With DD-PBE0 on HSE06 geometries, we obtain for a Rh_{i} center in monoclinic hafnium dioxide [P2_1/c, monoclinic] (charge 0, spin 1/2, about C1 symmetry, nucleus: Hf with 7 O at 2.04 to 2.35 Å, 2.9 Å from the atom with the most spin) (remark: this charge is never the stable one) a net spin on the atom (in its Voronoi cell) of -0.007 electrons.
Calculations on Ga on Ge's site next to N on Ge's site in diamond-cubic Ge [Fd-3m] (at the measured lattice, charge -1, spin 1/2, about C3v symmetry, nucleus: Ge with 4 Ge at 2.45 to 2.46 Å, 9.67 Å from the atom with the most spin, mean of 3 alike) with HSE06 hybrid DFT (remark: the cell is far too small for this state; sensitive to the k-mesh) yield a net spin on the atom (in its Voronoi cell) of 0.004 electrons, a net s spin on the atom (in its PAW sphere) of 0.002 electrons and a net p spin on the atom (in its PAW sphere) of 0.001 electrons.
Calculations on an Au_{Si} center in 4H-carborundum [P6_3mc, hexagonal] (4H polytype, charge -1, spin 1, on the hexagonal site of Si, about Cs symmetry, nucleus: C with 3 Si at 1.83 to 1.84 Å and 1 Au at 2.14 Å, 2.14 Å from the atom with the most spin, mean of 2 alike) with r2SCAN on HSE06 geometries (remark: the ground state is unsure) yield a net spin on the atom (in its Voronoi cell) of 0.333 electrons.
Calculations on the La_{Zr}-La_{Zr} complex in HfZrO4 (hafnium zirconate) [Pc, monoclinic] (polar orthorhombic phase, Hf and Zr in alternate (001) planes, charge -1, spin 1/2, about C1 symmetry, nucleus: La with 8 O at 2.23 to 2.97 Å, part of the defect, 5.79 Å from the atom with the most spin) with HSE06 hybrid DFT (remark: this charge is never the stable one) yield a net spin on the atom (in its Voronoi cell) of 0.000 electrons.
With HSE06 hybrid DFT, we obtain for the Au_{Si}-Fe_{i} complex in Si (elemental silicon) (charge +1, spin 1, about Cs symmetry, nucleus: Si with 3 Si at 2.34 to 2.35 Å, 1 Au at 2.48 Å and 1 Fe at 2.85 Å, 2.85 Å from the atom with the most spin) (remark: may be spin-contaminated) a net spin on the atom (in its Voronoi cell) of -0.225 electrons, a net s spin on the atom (in its PAW sphere) of -0.009 electrons and a net p spin on the atom (in its PAW sphere) of -0.091 electrons.
With PBEsol on HSE06 geometries, we obtain for a Hg_{Sn} center in rutile stannic oxide (charge -1, spin 1/2, about C2h symmetry, nucleus: Sn with 6 O at 2.03 to 2.08 Å, 3.74 Å from the atom with the most spin, mean of 4 alike) a net spin on the atom (in its Voronoi cell) of 0.002 electrons.
Calculations on Hf on Si's site next to interstitial O in α-quartz SiO2 [P3221] (charge +2, spin 1, about C1 symmetry, nucleus: Hf with 6 O at 1.89 to 2.62 Å, part of the defect, 3.44 Å from the atom with the most spin) with HSE06 hybrid DFT yield a net spin on the atom (in its Voronoi cell) of -0.001 electrons and a net d spin on the atom (in its PAW sphere) of -0.001 electrons.
With r2SCAN on HSE06 geometries, we obtain for the Si_{La}-O_{i} complex in hexagonal lanthanum(III) oxide [P-3m1, trigonal] (charge +2, spin 1/2, about Cs symmetry, nucleus: La with 7 O at 2.33 to 2.69 Å, 3.55 Å from the atom with the most spin) a net spin on the atom (in its Voronoi cell) of 0.007 electrons.